Computed values

rhombohedral Li7BiO6 (R3, No. 146) was studied in DFT (r2SCAN), where its ΔH_f equals -1.81 eV/atom.
rhombohedral Li4Ti3Cl8 (R3m, No. 160) (no spin) was studied in DFT (r2SCAN), where its ΔH_f equals -1.62 eV/atom.